Simulation summary

According to PBEsol, C<sub>2</sub>NV<sub>3</sub> in Immm, no. 71 (+1.5% biaxial strain in the (001) plane) has a density of states within about 0.2 eV of the Fermi level of 0.629 states/eV per atom, an energy relative to the unstrained cell of 7.922 meV/atom and a mean in-plane stress, positive in tension of 9.687 GPa.
According to TASK, BiCuGe in F-43m, no. 216 has a density of states within about 0.2 eV of the Fermi level of 0.266 states/eV per atom and a mean Fermi velocity of 7.044 10⁵ m/s.
According to LDA, AgAuRuV in Pmmm, no. 47 has a density of states within about 0.2 eV of the Fermi level of 0.723 states/eV per atom, a spin polarisation near the Fermi level of 68.50 % and a largest spin moment on one atom of 1.214 μB.
At the r²SCAN-L level, Al<sub>3</sub>CuPtRh in Pmm2, no. 25 shows a density of states within about 0.2 eV of the Fermi level of 0.444 states/eV per atom.
According to MS-PBEl, γ-iron disilicide (+3.6% biaxial strain in the (001) plane, other dimensions held) has a density of states within about 0.2 eV of the Fermi level of 0.938 states/eV per atom, a mean Fermi velocity of 3.889 10⁵ m/s, an energy relative to the unstrained cell of 36.39 meV/atom and a mean in-plane stress, positive in tension of 11.66 GPa.
At the HSE06 level, NbSb in P2<sub>1</sub>3, no. 198 shows a density of states within about 0.2 eV of the Fermi level of 0.535 states/eV per atom.
According to r2SCAN, AlMo<sub>2</sub>Nb in Ama2, no. 40 has a density of states within about 0.2 eV of the Fermi level of 0.632 states/eV per atom.
At the BEEF-vdW level, BNiTi in Cmcm, no. 63 shows a density of states within about 0.2 eV of the Fermi level of 0.608 states/eV per atom.
According to HSE06, AgCu<sub>2</sub>W in P4/mmm, no. 123 (on the lattice of WPd2Ag) has a density of states within about 0.2 eV of the Fermi level of 0.358 states/eV per atom and a mean Fermi velocity of 5.822 10⁵ m/s.
At the LDA level, Au<sub>2</sub>InSn in Pm, no. 6 shows a density of states within about 0.2 eV of the Fermi level of 0.339 states/eV per atom and a mean Fermi velocity of 10.10 10⁵ m/s.
According to PBEsol, IrPt<sub>5</sub> in C2/m, no. 12 has a density of states within about 0.2 eV of the Fermi level of 1.595 states/eV per atom.
At the PBEsol level, EuNi<sub>3</sub> in R-3m, no. 166 shows a density of states within about 0.2 eV of the Fermi level of 3.086 states/eV per atom, a mean Fermi velocity of 0.970 10⁵ m/s, a spin polarisation near the Fermi level of 73.91 %, a shear modulus (Hill average) of 41.88 GPa, a Young's modulus (Hill average) of 108.5 GPa and an elastic constant C11 of 221.2 GPa.